r2SCAN gives CaMg8Tc(CN2)10 [P-3m1, no. 164] a ρ of 2.73 g/cm3, an energy relative to competing phases of 71 meV per atom, a cohesive energy of the solid of 5.49 eV/atom and a DOS at the Fermi level of 0.03 per eV per atom.
r2SCAN gives a Zr6Nb3C2N7(10-12) slab [P-6m2, no. 187] an E_surf of 2.26 J m⁻².
r²SCAN+rVV10 predicts that BiCu4O3 [C2, no. 5] (spin-paired calculation) has a ρ of 8.00 g/cm3, a cohesive energy of the solid of 4.12 eV/atom and a DOS at the Fermi level of 0.055 per eV per atom.
r2SCAN gives Ni4PtCu [Amm2, no. 38] a V/N of 11.6 A^3/atom.